Computed values

Compound & Case & Method & Remark & Result \\
\hline
hexagonal gallium mononitride & magnesium substituting for gallium adjacent to lithium substituting for gallium (Mg_Ga–Li_Ga), μ_tot(q = -2) = 1 μB, μ_tot(q = -3) = 0 μB & HSE06 & the pair isn't bound at some charges; such values missed their lab check & Franck–Condon energy EFC in final charge state -2, from the ground-state geometry of initial charge state -3 0.67 eV; Huang–Rhys factor on the q = -2 potential energy surface, starting from the q = -3 structure 15; accepting-mode phonon energy ħΩ for charge state -2, along the -2/-3 configuration coordinate 39 meV; Franck–Condon energy EFC in final charge state -3, from the ground-state geometry of initial charge state -2 0.79 eV; Huang–Rhys factor on the q = -3 potential energy surface, starting from the q = -2 structure 16; accepting-mode phonon energy ħΩ for charge state -3, along the -2/-3 configuration coordinate 46 meV \\
bilayer of H-WSTe (S-W-Te from the bottom) on H-WSTe (Te-W-S from the bottom) in AbA AcA stacking & stacking written from the bottom layer up, anion sites capitalized & LDA & not checked against measurements & stacking energy relative to AbA BaB 65.64 meV per unit cell; interlayer distance between facing atomic planes 3.560 Å \\